First-principles data

Q: What does ωB97M-V//r²SCAN+rVV10 give for the reaction [C6H5O3P]H* + Hf(NMe2)4 → [C6H5O3P]Hf(NMe2)3* + HNMe2 (Hf(NMe2)4 = tetrakis(dimethylamido)hafnium) at a full inhibitor layer of phenylphosphonic acid (bound by PhPO3H2 + OH* → PC6H5O3* + H* + H2O; 3.3 per nm²), less one molecule per cell, on a-HfO₂ (6.7 OH/nm²) (lateral cell area: 1.19 nm²) (remark: not checked against measurements; one patch of a glass that a learned potential made; the reference layer relaxed to a lower form)?
A: The reaction energy to the adsorbed products, relative to the separated reactants is -2.46 eV and the reaction energy between isolated reactants and isolated products is -2.16 eV.